Simulation summary

According to PBEsol on r2SCAN geometries, Fe hopping between interstitial positions in cubic Mo3Si (Pm-3n, No. 223) has a Fe magnetic moment at the saddle point of 0 Bohr magnetons.